tetragonal Co<sub>2</sub>ZrSi<sub>2</sub> [I4/mmm, no. 139] by DFT (PBEsol) => near-Fermi-level density of states (DOS, window half-width ≈ 0.2 eV) 0.510 states/eV per atom
orthorhombic IrMoO<sub>5</sub> [Amm2, no. 38], (010) slab, 3.9 Å slab by revPBE => electron work function 5.50 eV
K2CaC2O6 [R-3m], neutral C vacancy, 33-atom cell, from the pure elements by DFT (PBE) => formation enthalpy 7.82 eV
B2 AlPd by DFT (PBEsol) => cell length a 3.043 Å; vs expt.: a = 3.036 Å (β)
HfZrSi2O8 [I-4m2] by DFT (PBEsol) => calculated band-gap energy 4.78 eV
monoclinic Ga<sub>2</sub>Al<sub>3</sub>P<sub>4</sub>As [Cm, no. 8], V<sub>Ga</sub><sup>0</sup> center (site 1 of 2), supercell size: 30 atoms by WC (remark: doubtful: the moment doesn't fit the electron count, so bands are partly filled on this k-mesh) => total magnetic moment per cell 1.381 μB, largest local spin magnetic moment μ<sub>spin</sub> 0.348 μB
cubic copper(II) selenide [F-43m, no. 216], (110) slab, 7.6 Å slab by r2SCAN meta-GGA => surface energy σ 0.49 J m-2
HfSSe, V<sub>Hf</sub><sup>0</sup> center (next to 1 S and 5 Se) in a sheet, supercell size: 27 atoms by HSE06 hybrid DFT => calculated widest gap in the density of states around E<sub>F</sub> 1.964 eV, calculated E<sub>gap</sub> (HOMO-LUMO) 1.964 eV
CsCl-type AgY, Y<sub>Ag</sub><sup>0</sup> center, Y-rich case, periodic cell with 32 atoms by PET-OMat-S (machine-learned potential) => formation enthalpy 1.01 eV
ε-Au<sub>3</sub>In by DFT (PBEsol) => heat of formation -0.14 eV per atom
B2 TiOs [Pm-3m], (110) surface, 6.5 Å film by DFT (PBE) => near-Fermi-level density of states (DOS, window half-width ≈ 0.2 eV) 0.833 states/eV per atom
monoclinic NbWGeSi<sub>3</sub> [Pm, no. 6] by DFT (PBEsol) => near-Fermi-level density of states (DOS, window half-width ≈ 0.4 eV) 0.267 states/eV per atom
rhombohedral Ga<sub>2</sub>TeSe [R3m, no. 160] by rSCAN (remark: doubtful: it includes the strain energy of another functional's geometry) => heat of formation -0.54 eV per atom
monoclinic HfTiS<sub>4</sub> [Pc, no. 7] by DFT (PBE) => CBM effective mass 0.88 m_e
LaNiBN [P4/nmm] by DFT (PBEsol) => near-Fermi-level density of states (DOS, window half-width ≈ 0.2 eV) 0.427 states/eV per atom
α-quartz beryllium fluoride, (0001) slab, 8.7 Å slab by PW91 => valence band maximum below the vacuum level 9.75 eV